Crystal, Symmetry, System, Theory, Remark, Result
B3 BeS, -, Cu at the Be position, r2SCAN with HSE06 band edges, further charges may be stable, number of unpaired electrons per defect of charge 0 1; number of unpaired electrons per defect of charge -1 0.00
orthorhombic NaRhZrO4, "Imma, #74", "O vacancy, Wyckoff site 8h, x = 0, y = 0.05, z = 0.25", r2SCAN with HSE06 band edges, further charges may be stable, number of unpaired electrons per defect of charge 0 0.00; number of unpaired electrons per defect of charge -1 1; number of unpaired electrons per defect of charge -2 0.00
trigonal SnB2O3F2, "P31m, #157", In at the Sn position, r2SCAN+rVV10 with HSE06 band edges, -, number of unpaired electrons per defect of charge +1 0.00; number of unpaired electrons per defect of charge 0 1; number of unpaired electrons per defect of charge -1 0.00
kyawthuite (BiSbO4), "C2/c, #15", "O vacancy, Wyckoff site 8f, x = 0.1, y = 0.09, z = 0.96", r2SCAN with HSE06 band edges, further charges may be stable, number of unpaired electrons per defect of charge +2 0.00; number of unpaired electrons per defect of charge 0 0.00; number of unpaired electrons per defect of charge -1 1; number of unpaired electrons per defect of charge -2 0.00
chalcopyrite CuBSe2, -, B-on-Se antisite defect, r2SCAN with HSE06 band edges, further charges may be stable, number of unpaired electrons per defect of charge +1 0.00; number of unpaired electrons per defect of charge -1 0.00; number of unpaired electrons per defect of charge -2 1; number of unpaired electrons per defect of charge -3 0.00
witherite (BaCO3), -, interstitial Li atom, r2SCAN with HSE06 band edges, further charges may be stable, number of unpaired electrons per defect of charge +1 0.00; number of unpaired electrons per defect of charge 0 1
tetragonal CdGeN2, "I-42d, #122", N-on-Cd antisite defect, r2SCAN with HSE06 band edges, -, number of unpaired electrons per defect of charge +3 0.00; number of unpaired electrons per defect of charge +2 1; number of unpaired electrons per defect of charge +1 0.00; number of unpaired electrons per defect of charge 0 1
orthorhombic ordered CdTe0.25Se0.75, "Pmm2, #25", "Cd vacancy, Wyckoff position 1a (0, 0, 0)", r2SCAN+rVV10 with HSE06 band edges, further charges may be stable, number of unpaired electrons per defect of charge +2 0.00; number of unpaired electrons per defect of charge 0 0.00; number of unpaired electrons per defect of charge -1 1; number of unpaired electrons per defect of charge -2 0.00
orthorhombic KGaH4, "Pnma, #62", "H vacancy, 8d site (0.08, 0.02, 0.82)", r2SCAN with HSE06 band edges, further charges may be stable, number of unpaired electrons per defect of charge +1 0.00; number of unpaired electrons per defect of charge 0 1; number of unpaired electrons per defect of charge -1 0.00
monoclinic Se2S, "C2, #5", F at the S position, r2SCAN+rVV10 with HSE06 band edges, -, number of unpaired electrons per defect of charge +1 0.00; number of unpaired electrons per defect of charge 0 1; number of unpaired electrons per defect of charge -1 0.00
CdTe, -, As at the Te position, r2SCAN+rVV10 with HSE06 band edges, further charges may be stable, number of unpaired electrons per defect of charge 0 1; number of unpaired electrons per defect of charge -1 0.00
rhombohedral ThNF, "R-3m, #166", Nb at the Th position, r2SCAN with HSE06 band edges, further charges may be stable, number of unpaired electrons per defect of charge +1 0.00; number of unpaired electrons per defect of charge 0 1
LiBeN, P21/c, C on N's site, r2SCAN with HSE06 band edges, -, number of unpaired electrons per defect of charge +1 2; number of unpaired electrons per defect of charge 0 1; number of unpaired electrons per defect of charge -1 0.00
CsLiSO4, Pnma, "N on O's site, site 4c at 0.27 0.25 0.73", r2SCAN with HSE06 band edges, "The perfect crystal gains by a distortion that a defect or a carrier set off in another calculation, so it is probably unstable at 0 K, and these numbers are for the undistorted form", number of unpaired electrons per defect of charge +1 2; number of unpaired electrons per defect of charge 0 1; number of unpaired electrons per defect of charge -1 0.00
cubic ordered AlSb0.25As0.75, "P-43m, #215", Al vacancy, r2SCAN+rVV10 with HSE06 band edges, further charges may be stable, number of unpaired electrons per defect of charge +3 0.00; number of unpaired electrons per defect of charge +1 0.00; number of unpaired electrons per defect of charge -1 0.00; number of unpaired electrons per defect of charge -2 1
monoclinic GaNbO4, "C2/m, #12", Ga vacancy, r2SCAN with HSE06 band edges, -, number of unpaired electrons per defect of charge +2 1; number of unpaired electrons per defect of charge +1 2; number of unpaired electrons per defect of charge 0 1; number of unpaired electrons per defect of charge -1 0.00; number of unpaired electrons per defect of charge -3 0.00
brannerite-type MgV2O6, -, Mg-on-vanadium antisite defect, r2SCAN with HSE06 band edges, -, number of unpaired electrons per defect of charge -3 0.00
tetragonal AgGaGeS4, "I-4, #82", Sr at the Ag position, r2SCAN with HSE06 band edges, -, number of unpaired electrons per defect of charge +1 0.00; number of unpaired electrons per defect of charge 0 1; number of unpaired electrons per defect of charge -1 0.00; number of unpaired electrons per defect of charge -3 0.00
cubic Ag3NbS4, "P-43m, #215", Sr at the Ag position, r2SCAN+rVV10 with HSE06 band edges, further charges may be stable, number of unpaired electrons per defect of charge +1 0.00; number of unpaired electrons per defect of charge 0 1
monoclinic Ag4CdSi2S7, "Cc, #9", "P at the Si position, Wyckoff position 4a (0.14, 0.19, 0.72)", r2SCAN with HSE06 band edges, -, number of unpaired electrons per defect of charge +1 0.00; number of unpaired electrons per defect of charge 0 1; number of unpaired electrons per defect of charge -1 0.00
Cu2GaAlTe4, I-4, Ga vacancy, r2SCAN+rVV10 with HSE06 band edges, further charges may be stable, number of unpaired electrons per defect of charge 0 1; number of unpaired electrons per defect of charge -2 1; number of unpaired electrons per defect of charge -3 0.00
Ca2AgBiS4, Fmm2, Sn on Bi's site, r2SCAN with HSE06 band edges, -, number of unpaired electrons per defect of charge +1 0.00; number of unpaired electrons per defect of charge 0 1; number of unpaired electrons per defect of charge -1 0.00
InGa7N8, Cm, In vacancy, r2SCAN with HSE06 band edges, -, number of unpaired electrons per defect of charge +3 0.00; number of unpaired electrons per defect of charge +1 0.00; number of unpaired electrons per defect of charge 0 3; number of unpaired electrons per defect of charge -1 2; number of unpaired electrons per defect of charge -2 1; number of unpaired electrons per defect of charge -3 0.00
tetragonal AgCuHgSiS4, "I-4, #82", Mn at the Cu position, r2SCAN with HSE06 band edges, further charges may be stable, number of unpaired electrons per defect of charge +1 5
Sn(IO3)4, P-1, Cr on Sn's site, r2SCAN+rVV10 with HSE06 band edges, -, number of unpaired electrons per defect of charge +2 0.00; number of unpaired electrons per defect of charge +1 1; number of unpaired electrons per defect of charge 0 2; number of unpaired electrons per defect of charge -1 3; number of unpaired electrons per defect of charge -2 0.00; number of unpaired electrons per defect of charge -3 1
cubic Ba2SrSeO6, "Fm-3m, #225", O vacancy, r2SCAN with HSE06 band edges, further charges may be stable, number of unpaired electrons per defect of charge +2 0.00; number of unpaired electrons per defect of charge +1 1; number of unpaired electrons per defect of charge 0 0.00
orthorhombic Cd3TeS2, "Fdd2, #43", S self-interstitial, r2SCAN+rVV10 with HSE06 band edges, -, number of unpaired electrons per defect of charge +2 0.00; number of unpaired electrons per defect of charge +1 1; number of unpaired electrons per defect of charge 0 0.00
monoclinic SnGeS3, "P2_1/c, #14", Sn-on-Ge antisite defect, r2SCAN+rVV10 with HSE06 band edges, further charges may be stable, number of unpaired electrons per defect of charge +1 1; number of unpaired electrons per defect of charge 0 0.00
monoclinic ordered Sc0.25Ga0.75N, "Cm, #8", "N vacancy, Wyckoff position 2a (0.06, 0, 0.71)", r2SCAN with HSE06 band edges, further charges may be stable, number of unpaired electrons per defect of charge +3 0.00; number of unpaired electrons per defect of charge +2 1; number of unpaired electrons per defect of charge +1 0.00; number of unpaired electrons per defect of charge 0 1; number of unpaired electrons per defect of charge -1 0.00
Mo2Se3S, P3m1, F on S's site, r2SCAN+rVV10 with HSE06 band edges, -, number of unpaired electrons per defect of charge +1 0.00; number of unpaired electrons per defect of charge 0 1
rhombohedral ordered LiTa0.25Nb0.75O3, "R3, #146", "Ti at the Nb position, Wyckoff position 3a (0, 0, 0.86)", r2SCAN with HSE06 band edges, further charges may be stable, number of unpaired electrons per defect of charge +3 0.00; number of unpaired electrons per defect of charge +2 1; number of unpaired electrons per defect of charge -1 0.00
orthorhombic SrMgF4, "Cmc2_1, #36", Li at the Sr position, r2SCAN with HSE06 band edges, further charges may be stable, number of unpaired electrons per defect of charge 0 1; number of unpaired electrons per defect of charge -1 0.00